Simulation summary

ordered K2PtSTe0.5Se0.5 (space group Cm)
functional: r²SCAN
remark: doubtful
harmonic average of the effective mass of holes over crystal directions: 1.709 mₑ

PbB2S3F2 (space group P31m)
functional: rVV10
remark: doubtful
harmonic average of the effective mass of holes over crystal directions: 1.264 mₑ

CdRb2Cs2P2 (space group R-3m)
functional: SCAN+rVV10
harmonic average of the effective mass of holes over crystal directions: 1.342 mₑ

ordered Sc0.5In0.5N (space group I41/amd)
functional: BLYP
harmonic average of the effective mass of holes over crystal directions: 0.568 mₑ

Zn3Be3Se5Te (space group P3m1)
functional: r2SCAN+SOC
harmonic average of the effective mass of holes over crystal directions: 0.360 mₑ

ordered In0.2Al0.8P0.2As0.8 (space group R3m)
functional: PBEsol
harmonic average of the effective mass of holes over crystal directions: 0.239 mₑ
isotropic shear modulus μ (Hill approximation): 37.10 GPa
isotropic Young's modulus in the Voigt–Reuss–Hill (VRH) scheme: 94.77 GPa
elastic stiffness constant C11: 127.2 GPa
elastic stiffness constant C12: 45.92 GPa

PbLi2GeCl6 (space group R3)
functional: EV93
harmonic average of the effective mass of holes over crystal directions: 3.387 mₑ

BiTlAg2Cl6 (space group R3)
functional: SG4
remark: doubtful
harmonic average of the effective mass of holes over crystal directions: 1.168 mₑ

ordered AgMg0.5Hg0.5F3 (space group R-3)
functional: optB86b-vdW
remark: doubtful
harmonic average of the effective mass of holes over crystal directions: 8.454 mₑ

Mg2Cs2Si2O7 (space group P-31m)
functional: r²SCAN
remark: doubtful
harmonic average of the effective mass of holes over crystal directions: 1.149 mₑ

K2PbGeBr6 (space group R3)
functional: MS-B86bl
harmonic average of the effective mass of holes over crystal directions: 0.466 mₑ

Pb2TlCsCl6 (space group R3)
functional: AM05
harmonic average of the effective mass of holes over crystal directions: 0.352 mₑ